Computed values

uncovered (111) face of copper, surface Cu atom (bonded to 9 Cu, and to C of the adsorbate; 0.1 Å above the adsorbate-free surface's top heavy atom; one of 3 alike) beside reacted ZnMe2 (split into CH3Zn (on Cu) and CH3 (on Cu)), θ = 1.14 nm⁻² by r2SCAN ΔSCF on r2SCAN+rVV10 geometries (remark: its lab check passed, but had no case like this; other products may be lower) -> copper 2p3/2 electron binding energy below the Fermi level after calibration against a single experimental peak 932.62 eV, ΔBE(Cu 2p3/2) vs. the substrate peak -0.18 eV, Cu 2p3/2 XPS shift due to initial-state effects, measured from the substrate's own peak -0.18 eV, final-state contribution to the Cu 2p3/2 core-level shift relative to the substrate peak 0.00 eV